First-principles data

* H-terminated Ge(110), reaction SiHCl3(g) + H* → SiHCl2* + HCl(g) (exchange with a surface group; the two bonds swap partners) at a surface Ge atom, 1.36 nm² surface cell: transition-state theory on RPBE//r2SCAN+rVV10 (remark: not checked against measurements) log10 of the rate of crossing the barrier in s⁻¹ (from the gas at 1 Torr, per free site, 300 °C) -21.4, log10 of the rate of crossing the barrier in s⁻¹ (from the gas at 1 Torr, per free site, 400 °C) -17.9, log10 of the rate of crossing the barrier in s⁻¹ (from the gas at 1 Torr, per free site, 500 °C) -15.2
* H-passivated Si(001)-(2×1), reaction Si2H6(g) + H* → Si2H5* + H2(g) (exchange with a surface group; the molecule's Si atom gives one of its own H atoms to the leaving group, and takes the surface's) at a surface Ge atom next to Ge, 2.36 nm² surface cell: transition-state theory on RPBE//r2SCAN+rVV10 (remark: not checked against measurements) log10 of the rate of crossing the barrier in s⁻¹ (from the gas at 1 Torr, per free site, 400 °C) -13.8, log10 of the rate of crossing the barrier in s⁻¹ (from the gas at 1 Torr, per free site, 600 °C) -9.7, log10 of the rate of crossing the barrier in s⁻¹ (from the gas at 1 Torr, per free site, 800 °C) -7.1, log10 of the rate of crossing the barrier in s⁻¹ (from the gas at 1 Torr, per free site, 1000 °C) -5.3